formula & symmetry & case & method & remark & result \\
\hline
LaScGa$_{2}$ & P4/mmm, no. 123 & $\mathrm{Hf_{La}}$ defect, site fraction 1/8 & HSE06 hybrid DFT & doubtful: it includes the strain energy of another functional's geometry & substitutional energy 1.50 eV \\
VCd$_{3}$Ga$_{3}$ & R$\bar{3}$m, no. 166 & - & r2SCAN meta-GGA & - & stiffness matrix element C33 143.5 GPa; stiffness matrix element C44 35.07 GPa; ν (Hill average) 0.269; longitudinal sound speed in the polycrystalline material 4.435 km/s; isotropic aggregate V$_{S}$ 2.492 km/s; Debye temperature Θ$_{D}$ from the average sound velocity 310.7 K \\
MnGe$_{2}$ & I4/mcm, no. 140 & $\mathrm{Zn_{Mn}}$ defect, site fraction 1/8 & DFT-LDA & doubtful: the cells may differ in a second way, such as a distortion that only some of them made, so their differences needn't come from the stated change & near-Fermi-level density of states (DOS, window half-width ≈ 0.4 eV) 0.662 states/eV per atom; spin polarization around the Fermi energy 1.12 % \\
SnGeO4 & Pmmm & Sb substituting for Sn (site 2 of 2), 1 in 6 & HSE06 hybrid DFT & - & theoretical widest gap in the density of states around E$_{F}$ 2.158 eV; theoretical energy of the lowest unoccupied state relative to the highest occupied state 0.000 eV \\